DFT results

| Formula | Space group | Case | Theory | Remark | Result | experimental value |
|---|---|---|---|---|---|---|
| hexagonal W₂Mn₃Si | #194 | FM state | AM05 | - | density of states within about 0.4 eV of the Fermi level 1.087 states/eV per atom; spin polarisation near the Fermi level 31.67 %; largest spin moment on one atom 1.222 μB | - |
| rhombohedral Al₄HfZrC₅ | #160 | +1.5% equibiaxial strain in (0001), other strain components zero | r2SCAN meta-GGA | - | density of states within about 0.4 eV of the Fermi level 0.143 states/eV per atom; energy relative to the unstrained cell 8.280 meV/atom; mean in-plane stress, positive in tension 7.322 GPa | - |
| HgO2 | Pa-3 | - | PBE+D3(BJ) | - | density of states within about 0.4 eV of the Fermi level 0.260 states/eV per atom | - |
| tetragonal MgFe₃Se₄ | #115 | FM state | PW91 | - | density of states within about 0.4 eV of the Fermi level 0.820 states/eV per atom; spin polarisation near the Fermi level -35.28 %; largest spin moment on one atom 2.971 μB | - |
| WVSe2Te2 | P3m1 | - | DFT (PBE) | - | density of states within about 0.4 eV of the Fermi level 0.302 states/eV per atom; spin polarisation near the Fermi level -23.92 %; largest spin moment on one atom 1.222 μB | - |
| Nb3Ti2Si3 | P63/mcm | on the lattice of Zr3Ti2Si3 | r²SCAN+rVV10 | - | density of states within about 0.4 eV of the Fermi level 0.900 states/eV per atom | - |
| tetragonal CoAgAl₂ | #123 | FM state | WC | - | density of states within about 0.4 eV of the Fermi level 0.369 states/eV per atom; spin polarisation near the Fermi level 2.21 %; largest spin moment on one atom 0.527 μB | - |
| monoclinic Fe₂Co₃PtNi₆ | #6 | ε_biax = +1% in the (010) plane | DFT (PBEsol) | - | density of states within about 0.4 eV of the Fermi level 1.081 states/eV per atom; spin polarisation near the Fermi level -52.10 %; largest spin moment on one atom 2.746 μB; energy relative to the unstrained cell 1.718 meV/atom; mean in-plane stress, positive in tension 2.402 GPa | - |
| orthorhombic Ba₃CaSi₈ | #65 | - | DFT (PBEsol) | - | density of states within about 0.4 eV of the Fermi level 0.506 states/eV per atom | - |
| hexagonal HfMo₂N₃ | #187 | - | DFT (PBEsol) | - | density of states within about 0.4 eV of the Fermi level 0.411 states/eV per atom | - |
| hexagonal Hf₃Al₃C₅ | #194 | ε_biax = +2% in the (101̄0) plane | DFT (PBE) | - | density of states within about 0.4 eV of the Fermi level 0.086 states/eV per atom; energy relative to the unstrained cell 12.48 meV/atom; mean in-plane stress, positive in tension 8.127 GPa | - |
| cubic Mn₃AlC | #221 | FM state | WC | - | density of states within about 0.4 eV of the Fermi level 0.862 states/eV per atom; spin polarisation near the Fermi level -31.77 %; largest spin moment on one atom 1.367 μB | Mn3AlC (perovskite type, Pm-3m): ordered moment 1.25 μB (for Mn) |
| Nb2ZrMoO8 | Pmm2 | +1.5% uniaxial strain along [010] | r²SCAN+rVV10 | doubtful | density of states within about 0.4 eV of the Fermi level 0.839 states/eV per atom | - |
| orthorhombic TiVO₄ | #30 | ε_biax = -1.2% in the (100) plane | DFT (PBE) | - | density of states within about 0.4 eV of the Fermi level 0.406 states/eV per atom; spin polarisation near the Fermi level 97.42 %; largest spin moment on one atom 1.084 μB | - |
| trigonal Pb₃Si₃CGe₅ | #156 | - | SCAN | - | density of states within about 0.4 eV of the Fermi level 0.167 states/eV per atom | - |
| monoclinic RuCoPt₂Si₈ | #10 | - | r2SCAN meta-GGA | - | density of states within about 0.4 eV of the Fermi level 0.250 states/eV per atom | - |
| monoclinic HfZrCN | #8 | uniaxially strained by +1.6% along [100] | vdW-DF-cx | - | density of states within about 0.4 eV of the Fermi level 0.232 states/eV per atom | - |
| W2Re2SSe7 | Pm | +3.6% uniaxial strain along [100] | r²SCAN+rVV10 | - | density of states within about 0.4 eV of the Fermi level 0.369 states/eV per atom | - |
| orthorhombic Ti₃TaAl₈ | #44 | - | DFT (PBEsol) | - | density of states within about 0.4 eV of the Fermi level 0.471 states/eV per atom | - |
| rhombohedral Hf₂Zr₂Ti₃N₇ | #160 | ε_biax = +1.5% in the (0001) plane | r²SCAN+rVV10 | - | density of states within about 0.4 eV of the Fermi level 0.340 states/eV per atom | - |
| TaNbN2 | P-6 | -1.5% biaxial strain in the (0001) plane | DFT (PBEsol) | - | density of states within about 0.4 eV of the Fermi level 0.132 states/eV per atom; energy relative to the unstrained cell 10.85 meV/atom; mean in-plane stress, positive in tension -10.23 GPa | - |
| OsRu3B8 | Amm2 | - | rev-vdW-DF2 | - | density of states within about 0.4 eV of the Fermi level 0.235 states/eV per atom | - |
| monoclinic RuCoCu₄Al₆ | #10 | - | DFT-LDA | - | density of states within about 0.4 eV of the Fermi level 0.432 states/eV per atom | - |
| trigonal Sb₂PI | #156 | at 3 GPa | DFT-LDA | - | density of states within about 0.4 eV of the Fermi level 0.408 states/eV per atom | - |